Q: What does DFT-r2SCAN give for Mo4GaAlC2 [P-6m2]?
A: The plasma frequency is 4.91 eV, the rms Fermi velocity is 4.74 ×10⁵ m/s, the resistivity times mean free path is 10.3 ×10⁻¹⁶ Ω m², the lowest plasma frequency is 2.53 eV, the highest plasma frequency is 5.75 eV and the resistivity times mean free path along best axis is 7.75 ×10⁻¹⁶ Ω m².

Task: estimate the DFT-r2SCAN result for Ti2IrZn [P4/mmm].
Answer: plasma frequency 4.44 eV, rms Fermi velocity 3.97 ×10⁵ m/s, resistivity times mean free path 10.6 ×10⁻¹⁶ Ω m², lowest plasma frequency 3.78 eV, highest plasma frequency 5.52 eV and resistivity times mean free path along best axis 7.91 ×10⁻¹⁶ Ω m²

Task: estimate the DFT-r2SCAN result for Rb2Au3Sn2 [P21/c].
Answer: plasma frequency 1.81 eV, rms Fermi velocity 3.59 ×10⁵ m/s, resistivity times mean free path 57.6 ×10⁻¹⁶ Ω m², lowest plasma frequency 1.65 eV, highest plasma frequency 1.89 eV and resistivity times mean free path along best axis 53.2 ×10⁻¹⁶ Ω m²

Q: What does r2SCAN+rVV10 give for Sr2La4Sb3O2 [I4/mmm]?
A: The plasma frequency is 2.35 eV, the rms Fermi velocity is 4.89 ×10⁵ m/s, the resistivity times mean free path is 48.3 ×10⁻¹⁶ Ω m², the lowest plasma frequency is 0.29 eV, the highest plasma frequency is 2.87 eV and the resistivity times mean free path along best axis is 32.3 ×10⁻¹⁶ Ω m².